Computed values

With DFT-r2SCAN, we obtain for Nb2CoAl3 (space group P6_3/mmc, #194) a mean spins with what they induce (Co) of 1.13 μB. Calculations on CaMg14CoO16 (space group Pmmm) with DFT-r2SCAN yield a mean spins with what they induce (Co) of 2.94 μB. Calculations on GdVO3 (space group Pnma, #62) with r²SCAN+U yield a mean spins with what they induce (Gd) of 7 μB and a mean spins with what they induce (V) of 2 μB. With DFT-r2SCAN, we obtain for WCrAl (space group P3m1) (remark: With all its spins parallel, the crystal lies 166 meV per spin above this order in r2SCAN, which is far less than in the model. So its spins don't follow the model, and none of these values can be relied on) a mean spins with what they induce (Cr) of 1.45 μB. Calculations on ordered Cs1.5K0.5RuO4 (space group P-3m1, #164) with DFT-r2SCAN yield a mean spins with what they induce (Ru) of 2 μB. Calculations on NaMnGeF5 (space group C2/c) with r²SCAN+U yield a mean spins with what they induce (Mn) of 5 μB. Calculations on Sr2CuPdO5 (space group Cmc21) with DFT-r2SCAN yield a mean spins with what they induce (Cu) of 0.84 μB. With DFT-r2SCAN, we obtain for MnCrN2 (space group P63/mmc) (remark: With all its spins parallel, the crystal lies 98 meV per spin above this order in r2SCAN, which is far less than in the model. So its spins don't follow the model, and none of these values can be relied on) a mean spins with what they induce (Mn) of 3.88 μB and a mean spins with what they induce (Cr) of 1.3 μB.